Computed values

We ran WC on AlCr$_{6}$Si (space group P4/mmm) (remark: doubtful) and found that its net magnetization is 0.61 Bohr magnetons per atom. We ran DFT-PBEsol on CCo$_{4}$O (space group Fdd2) (on the lattice of Co4CN) and found that its net magnetization is 0.18 Bohr magnetons per atom. We ran DFT (LDA) on Ce$_{4}$Pt$_{3}$Au (space group Pmm2) (at the lattice parameters of La$_{4}$Pt$_{3}$Au) and found that its net magnetization is 0.31 Bohr magnetons per atom. We ran DFT-HSE06 on AsMnSr (space group P4/nmm) (at 4.5 GPa) (remark: doubtful: it relaxed to a cell whose proportions differ from the given one's by over 8%) and found that its net magnetization is 1.34 Bohr magnetons per atom.